Simulation summary

When InGaSb2(100) [zincblende (110)] with a CoSn(0001) overlayer is calculated with r²SCAN+rVV10 (remark: this method failed a lab check: work of separation), the work of separation W_sep is 2.20 J/m².
When hexagonal ZnS(10-10) [4H polytype] with a Cu2MgSiS4(010) overlayer is calculated with r²SCAN+rVV10, the work of separation W_sep is 0.553 J/m², the shortest film–substrate distance is 2.29 Å and the interfacial dipole energy is -0.320 eV.
We ran r²SCAN+rVV10 on CuGaS2(110) with a LiB3O5(100) overlayer and found that its work of separation W_sep is 0.589 J/m², its shortest film–substrate distance is 1.90 Å and its interfacial dipole energy is -1.37 eV.
We ran r²SCAN+rVV10 on WSe2(0001) with a Te(10-10) overlayer and found that its work of separation W_sep is 0.288 J/m², its shortest film–substrate distance is 3.50 Å and its interfacial dipole energy is -0.0159 eV.
When MgB2(10-10) with a Ni2In3(01-11) overlayer, lattice match 3 is calculated with r²SCAN+rVV10, the work of separation W_sep is 2.20 J/m², the shortest film–substrate distance is 2.01 Å and the work function difference (film minus the substrate) is -0.452 eV.
We ran r²SCAN+rVV10 on LaCuO3(10-14) with an In(110) overlayer, lattice match 4 and found that its work of separation W_sep is 2.05 J/m², its shortest film–substrate distance is 2.08 Å and its work function difference (film minus the substrate) is -1.93 eV.
When MgWO4(010) with a ScTaO4(010) overlayer is calculated with r²SCAN+rVV10, the work of separation W_sep is 2.03 J/m², the shortest film–substrate distance is 2.11 Å and the interfacial dipole energy is 0.344 eV.
When Nb2C(100) with an Al(100) overlayer, lattice match 3 is calculated with r²SCAN+rVV10, the work of separation W_sep is 3.79 J/m², the shortest film–substrate distance is 2.07 Å and the work function difference (film minus the substrate) is 0.985 eV.
We ran r²SCAN+rVV10 on the SrF2(111) (fluorite structure)/Cu3Au(111) interface (remark: this method failed a lab check: a work of adhesion's change between two substrates) and found that its work of separation W_sep is 0.450 J/m², its work of adhesion Wad (at most 2γ_metal) is 0.454 J/m² and its θc is 136 degrees.
We ran r²SCAN+rVV10 on Ti5Si3(10-10) with a ZrGe2(001) overlayer and found that its work of separation W_sep is 3.68 J/m², its shortest film–substrate distance is 2.61 Å and its work function difference (film minus the substrate) is 0.582 eV.
When CaAg(010) with a Zr3Al3C5(0001) overlayer, lattice match 4 is calculated with r²SCAN+rVV10, the work of separation W_sep is 1.76 J/m², the shortest film–substrate distance is 2.44 Å and the work function difference (film minus the substrate) is 1.81 eV.
We ran r²SCAN+rVV10 on Ca3BiN(100) with a Ti(0001) overlayer, lattice match 2 (remark: this method failed a lab check: work of separation) and found that its work of separation W_sep is 2.17 J/m².
We ran r²SCAN+rVV10 on HgF2(110) with a ScAl3(100) overlayer, lattice match 3 (remark: this method failed a lab check: work of separation) and found that its work of separation W_sep is 4.11 J/m².
We ran r²SCAN+rVV10 on TaBO4(100) with an YCuO2(11-20) overlayer and found that its work of separation W_sep is 1.46 J/m², its shortest film–substrate distance is 1.94 Å and its interfacial dipole energy is -1.45 eV.
We ran r²SCAN+rVV10 on WS2(0001) with an AlInAs2(112) [zincblende (110)] overlayer and found that its work of separation W_sep is 0.244 J/m², its shortest film–substrate distance is 3.29 Å and its interfacial dipole energy is -0.0252 eV.
When BeO(10-10) with a tetragonal BaTiO3(210) overlayer is calculated with r²SCAN+rVV10, the work of separation W_sep is 1.67 J/m², the shortest film–substrate distance is 1.60 Å and the interfacial dipole energy is -0.641 eV.
When SrO(100) with a c-BN(110) overlayer, lattice match 2 is calculated with r²SCAN+rVV10, the work of separation W_sep is 1.34 J/m², the shortest film–substrate distance is 1.50 Å and the interfacial dipole energy is 4.27 eV.
We ran r²SCAN+rVV10 on Sc2O3(100) with a tetragonal ZrO2(001) overlayer and found that its work of separation W_sep is 1.89 J/m², its shortest film–substrate distance is 2.12 Å and its interfacial dipole energy is 0.487 eV.
We ran r²SCAN+rVV10 on P212121 BaGeO3(001) on P63/m Si3N4(11-20) and found that its work of separation W_sep is 2.09 J/m², its shortest film–substrate distance is 1.66 Å and its interfacial dipole energy is -2.71 eV.
When RuAl(100) with a NbRu(101) overlayer is calculated with r²SCAN+rVV10, the work of separation W_sep is 5.69 J/m², the shortest film–substrate distance is 2.47 Å and the work function difference (film minus the substrate) is 0.136 eV.
We ran r²SCAN+rVV10 on monoclinic HfZrO4(10-2) [ferroelectric hafnia (210)] with a hexagonal GaN(11-20) overlayer and found that its work of separation W_sep is 1.62 J/m², its shortest film–substrate distance is 1.90 Å and its interfacial dipole energy is 0.699 eV.
When LiOH(001) with a SnO2(100) overlayer is calculated with r²SCAN+rVV10, the work of separation W_sep is 0.250 J/m², the shortest film–substrate distance is 1.89 Å and the interfacial dipole energy is 1.01 eV.
When AlInP2(100) [zincblende (110)] with a CuAlS2(101) overlayer is calculated with r²SCAN+rVV10, the work of separation W_sep is 1.12 J/m², the shortest film–substrate distance is 2.18 Å and the interfacial dipole energy is 0.0124 eV.
We ran r²SCAN+rVV10 on P63/mmc BaAgP(10-12) on P21/c As2Se3(010) and found that its work of separation W_sep is 0.932 J/m², its shortest film–substrate distance is 2.35 Å and its interfacial dipole energy is -1.72 eV.